rhombohedral ZnCo4Si3 (space group R3, No. 146), -2.4% isotropic strain within the (0001) plane by GGA-PBEsol -> magnetic moment 0.12 Bohr magnetons per atom
orthorhombic CoRu3Hf4 (space group Pmmm, No. 47) by PBEsol+SOC -> magnetic moment 0.08 Bohr magnetons per atom
tetragonal GaPt2Fe (space group I4/mmm, No. 139), under uniaxial strain of +1% in the [001] direction by r²SCAN -> magnetic moment 0.87 Bohr magnetons per atom
orthorhombic Ni2PdIrMn4 (space group Cmmm, No. 65), 10 GPa by GGA-PBEsol -> magnetic moment 0.60 Bohr magnetons per atom
hexagonal Al3NiGd3Ge2 (space group P-62m, No. 189) by GGA-PBEsol -> magnetic moment 2.36 Bohr magnetons per atom
orthorhombic ordered MnAl1.5Ga1.5 (space group Cmm2, No. 35) by HISS -> magnetic moment 0.82 Bohr magnetons per atom
rhombohedral Ni4Pd2Co (space group R3m, No. 160) by GGA-PBEsol -> magnetic moment 0.69 Bohr magnetons per atom
tetragonal AgFeO4 (space group I-4, No. 82), +1.6% isotropic strain within the (100) plane by r²SCAN -> magnetic moment 0.18 Bohr magnetons per atom
tetragonal Co4EuP3 (space group P4/mmm, No. 123) by LDA+U -> magnetic moment 0.87 Bohr magnetons per atom
rhombohedral Bi2FeSrO6 (space group R3, No. 146), under uniaxial strain of +3% in the [0001] direction by r²SCAN -> magnetic moment 0.40 Bohr magnetons per atom
tetragonal Al3Cr (space group I4/mmm, No. 139), under uniaxial strain of -1% in the [001] direction by SOGGA11 (remark: not the ground state) -> magnetic moment 0.45 Bohr magnetons per atom
CuNiCl3I (space group P1) by LDA (remark: not the ground state) -> magnetic moment 0.47 Bohr magnetons per atom
L12 Sn3U by HSE12s (remark: not the ground state; doubtful) -> magnetic moment 0.66 Bohr magnetons per atom
FeCoSi (space group Pnma), +1.2% biaxial strain in the (010) plane by HISS -> magnetic moment 1.22 Bohr magnetons per atom
triclinic sodium manganese dioxide (NaMnO2) (space group P-1, No. 2), with the lattice vectors of AgMnO2 by PBE0 -> magnetic moment 0.00 Bohr magnetons per atom
rhombohedral NiFe3 (space group R-3m, No. 166) by r²SCAN -> magnetic moment 2.25 Bohr magnetons per atom
HoPo (space group I4/mmm), +1% biaxial strain in the (001) plane by HSE (remark: doubtful: the cells may be in different spin or electronic states, so their differences needn't come from the stated change) -> magnetic moment 0.01 Bohr magnetons per atom
orthorhombic MnPdCa (space group Imma, No. 74) by HSE (remark: not the ground state) -> magnetic moment 1.39 Bohr magnetons per atom
Li2MnZrSe4 (space group P2/m), spins alternating (010) planes by GGA-PBEsol -> magnetic moment 0.00 Bohr magnetons per atom
cubic InNi3 (space group Pm-3m, No. 221) by WC -> magnetic moment 0.13 Bohr magnetons per atom
monoclinic Pt8Co2Mn (space group C2/m, No. 12), -3% isotropic strain within the (100) plane by GGA-PBEsol -> magnetic moment 0.83 Bohr magnetons per atom
NiGeF4 (space group C2/c), at 3 GPa by r²SCAN+rVV10 -> magnetic moment 0.33 Bohr magnetons per atom
cubic NiCo (space group Pm-3m, No. 221) by AM05 -> magnetic moment 1.14 Bohr magnetons per atom [lab value: Co0.5Ni0.5 (alloy, fcc, Fm-3m): saturation moment per atom = 1.173 μB (298 K)]
Ir7Ni (space group Fm-3m) by OFR2 -> magnetic moment 0.27 Bohr magnetons per atom
AlB2-type chromium diboride, +2% isotropic strain within the (0001) plane by AM05 -> magnetic moment 0.07 Bohr magnetons per atom
triclinic AuPd4Mn (space group P-1, No. 2) by vdW-DF-cx -> magnetic moment 0.00 Bohr magnetons per atom
rhombohedral MoBaF6 (space group R-3, No. 148) by MS-B86bl -> magnetic moment 0.25 Bohr magnetons per atom
monoclinic MoPO5 (space group C2/c, No. 15), 6 GPa by HSE -> magnetic moment 0.14 Bohr magnetons per atom
Rh3NiGa2 (space group P-3m1) by r²SCAN -> magnetic moment 0.30 Bohr magnetons per atom
tetragonal Co4EuSb3 (space group P4/mmm, No. 123) by GGA-PBEsol -> magnetic moment 0.90 Bohr magnetons per atom
orthorhombic Ni2Fe2Mn3 (space group Imm2, No. 44), 15 GPa by HISS -> magnetic moment 2.34 Bohr magnetons per atom
trigonal Fe6SiN2 (space group P-31m, No. 162), 15 GPa by r²SCAN -> magnetic moment 1.25 Bohr magnetons per atom